Calculated properties

| formula | system | theory | remark | result |
|---|---|---|---|---|
| gaseous ZrI4 | 10 Pa in 100 Pa of N2 | unimolecular rate theory on ωB97M(2)//PBE0-D3(BJ) | the same calculation in ωB97M-V missed its lab check on main-group rates | log10 of an upper bound on the summed rates of all one-step unimolecular decomposition channels in s⁻¹ at 100 °C -29.0; log10 of an upper bound on the summed rates of all one-step unimolecular decomposition channels in s⁻¹ at 200 °C -19.6; log10 of an upper bound on the summed rates of all one-step unimolecular decomposition channels in s⁻¹ at 300 °C -13.7; log10 of an upper bound on the summed rates of all one-step unimolecular decomposition channels in s⁻¹ at 400 °C -9.7; temperature at which the maximum estimate of the total one-step unimolecular dissociation rate reaches 0.01 s⁻¹ 770 °C |
| gaseous RuF4 | 10 Pa diluted in 100 Pa N2 | unimolecular rate theory on PBE0-D3(BJ) | the same calculation in ωB97M-V missed its lab check on main-group rates | log10 of an upper bound on the summed rates of all one-step unimolecular decomposition channels in s⁻¹ at 100 °C -31.2; log10 of an upper bound on the summed rates of all one-step unimolecular decomposition channels in s⁻¹ at 200 °C -21.5; log10 of an upper bound on the summed rates of all one-step unimolecular decomposition channels in s⁻¹ at 300 °C -15.3; log10 of an upper bound on the summed rates of all one-step unimolecular decomposition channels in s⁻¹ at 400 °C -11.1 |
| gaseous TiCpCl3 | 10 Pa diluted in 100 Pa N2 | unimolecular rate theory on ωB97M-V//PBE0-D3(BJ) | this method missed its lab check on main-group rates; unsure, as CCSD(T) disagrees | log10 of an upper bound on the summed rates of all one-step unimolecular decomposition channels in s⁻¹ at 100 °C -20.8; log10 of an upper bound on the summed rates of all one-step unimolecular decomposition channels in s⁻¹ at 200 °C -12.3; log10 of an upper bound on the summed rates of all one-step unimolecular decomposition channels in s⁻¹ at 300 °C -6.8; log10 of an upper bound on the summed rates of all one-step unimolecular decomposition channels in s⁻¹ at 400 °C -3.0; temperature at which the maximum estimate of the total one-step unimolecular dissociation rate reaches 0.01 s⁻¹ 430 °C |
| gaseous Al(MeCp) | 10 Pa diluted in 100 Pa N2 | unimolecular rate theory on CCSD(T)//PBE0-D3(BJ) | the same calculation in ωB97M-V missed its lab check on main-group rates | log10 of an upper bound on the summed rates of all one-step unimolecular decomposition channels in s⁻¹ at 100 °C -35.4; log10 of an upper bound on the summed rates of all one-step unimolecular decomposition channels in s⁻¹ at 200 °C -24.3; log10 of an upper bound on the summed rates of all one-step unimolecular decomposition channels in s⁻¹ at 300 °C -17.0; log10 of an upper bound on the summed rates of all one-step unimolecular decomposition channels in s⁻¹ at 400 °C -11.9; temperature at which the maximum estimate of the total one-step unimolecular dissociation rate reaches 0.01 s⁻¹ 745 °C |
| gaseous Al(CH3)2F | 10 Pa in 100 Pa of N2 | unimolecular rate theory on ωB97M(2)//PBE0-D3(BJ) | the same calculation in ωB97M-V missed its lab check on main-group rates | log10 of an upper bound on the summed rates of all one-step unimolecular decomposition channels in s⁻¹ at 100 °C -31.5; log10 of an upper bound on the summed rates of all one-step unimolecular decomposition channels in s⁻¹ at 200 °C -21.0; log10 of an upper bound on the summed rates of all one-step unimolecular decomposition channels in s⁻¹ at 300 °C -14.2; log10 of an upper bound on the summed rates of all one-step unimolecular decomposition channels in s⁻¹ at 400 °C -9.5; temperature at which the maximum estimate of the total one-step unimolecular dissociation rate reaches 0.01 s⁻¹ 660 °C |
| gaseous TaH3Cp2 | 10 Pa diluted in 100 Pa N2 | unimolecular rate theory on CCSD(T)//PBE0-D3(BJ) | the same calculation in ωB97M-V missed its lab check on main-group rates; the fastest channel needs a change of spin, so may be far slower | log10 of an upper bound on the summed rates of all one-step unimolecular decomposition channels in s⁻¹ at 100 °C -0.4; log10 of an upper bound on the summed rates of all one-step unimolecular decomposition channels in s⁻¹ at 200 °C 3.4; log10 of an upper bound on the summed rates of all one-step unimolecular decomposition channels in s⁻¹ at 300 °C 5.6; log10 of an upper bound on the summed rates of all one-step unimolecular decomposition channels in s⁻¹ at 400 °C 6.4; temperature at which the maximum estimate of the total one-step unimolecular dissociation rate reaches 0.01 s⁻¹ 70 °C |
| gaseous Al(N(CH3)2)2(EtCp) | 10 Pa in 100 Pa of N2 | unimolecular rate theory on ωB97M(2)//PBE0-D3(BJ) | the same calculation in ωB97M-V missed its lab check on main-group rates | log10 of an upper bound on the summed rates of all one-step unimolecular decomposition channels in s⁻¹ at 100 °C -10.2; log10 of an upper bound on the summed rates of all one-step unimolecular decomposition channels in s⁻¹ at 200 °C -5.3; log10 of an upper bound on the summed rates of all one-step unimolecular decomposition channels in s⁻¹ at 300 °C -1.6; log10 of an upper bound on the summed rates of all one-step unimolecular decomposition channels in s⁻¹ at 400 °C 1.1; temperature at which the maximum estimate of the total one-step unimolecular dissociation rate reaches 0.01 s⁻¹ 285 °C |
| gaseous Sc(Me-amd)Cp2 | 10 Pa in 100 Pa of N2, Me-amd: N,N'-dimethylacetamidinate | unimolecular rate theory on ωB97M(2)//PBE0-D3(BJ) | the same calculation in ωB97M-V missed its lab check on main-group rates; faster routes may be missing | log10 of an upper bound on the summed rates of all one-step unimolecular decomposition channels in s⁻¹ at 100 °C -22.2; log10 of an upper bound on the summed rates of all one-step unimolecular decomposition channels in s⁻¹ at 200 °C -14.4; log10 of an upper bound on the summed rates of all one-step unimolecular decomposition channels in s⁻¹ at 300 °C -9.6; log10 of an upper bound on the summed rates of all one-step unimolecular decomposition channels in s⁻¹ at 400 °C -6.1; temperature at which the maximum estimate of the total one-step unimolecular dissociation rate reaches 0.01 s⁻¹ 575 °C |
| gaseous cyclo[CH(SiI3)CHCHCHCH] | 10 Pa in 100 Pa of N2 | unimolecular rate theory on r2SCAN-D4//PBE0-D3(BJ) | the same calculation in ωB97M-V missed its lab check on main-group rates; faster routes may be missing | log10 of an upper bound on the summed rates of all one-step unimolecular decomposition channels in s⁻¹ at 100 °C -14.5; log10 of an upper bound on the summed rates of all one-step unimolecular decomposition channels in s⁻¹ at 200 °C -7.1; log10 of an upper bound on the summed rates of all one-step unimolecular decomposition channels in s⁻¹ at 300 °C -2.4; log10 of an upper bound on the summed rates of all one-step unimolecular decomposition channels in s⁻¹ at 400 °C 0.9; temperature at which the maximum estimate of the total one-step unimolecular dissociation rate reaches 0.01 s⁻¹ 310 °C |
| gaseous NH3 | 10 Pa diluted in 100 Pa N2 | unimolecular rate theory on ωB97M-V//PBE0-D3(BJ) | this method missed its lab check on main-group rates | log10 of an upper bound on the summed rates of all one-step unimolecular decomposition channels in s⁻¹ at 100 °C -51.3; log10 of an upper bound on the summed rates of all one-step unimolecular decomposition channels in s⁻¹ at 200 °C -38.2; log10 of an upper bound on the summed rates of all one-step unimolecular decomposition channels in s⁻¹ at 300 °C -29.6; log10 of an upper bound on the summed rates of all one-step unimolecular decomposition channels in s⁻¹ at 400 °C -23.7 |
| gaseous Mo(C6H6)(CO)3 | 10 Pa diluted in 100 Pa N2 | unimolecular rate theory on ωB97M-V//PBE0-D3(BJ) | this method missed its lab check on main-group rates | log10 of an upper bound on the summed rates of all one-step unimolecular decomposition channels in s⁻¹ at 100 °C -9.9; log10 of an upper bound on the summed rates of all one-step unimolecular decomposition channels in s⁻¹ at 200 °C -3.9; log10 of an upper bound on the summed rates of all one-step unimolecular decomposition channels in s⁻¹ at 300 °C 0.0; log10 of an upper bound on the summed rates of all one-step unimolecular decomposition channels in s⁻¹ at 400 °C 2.7; temperature at which the maximum estimate of the total one-step unimolecular dissociation rate reaches 0.01 s⁻¹ 245 °C |
| gaseous Ru(CH2CHCHCH2)(CO)3 | 10 Pa diluted in 100 Pa N2 | unimolecular rate theory on ωB97M(2)//PBE0-D3(BJ) | the same calculation in ωB97M-V missed its lab check on main-group rates | log10 of an upper bound on the summed rates of all one-step unimolecular decomposition channels in s⁻¹ at 100 °C -6.0; log10 of an upper bound on the summed rates of all one-step unimolecular decomposition channels in s⁻¹ at 200 °C -0.8; log10 of an upper bound on the summed rates of all one-step unimolecular decomposition channels in s⁻¹ at 300 °C 2.5; log10 of an upper bound on the summed rates of all one-step unimolecular decomposition channels in s⁻¹ at 400 °C 4.7; temperature at which the maximum estimate of the total one-step unimolecular dissociation rate reaches 0.01 s⁻¹ 170 °C |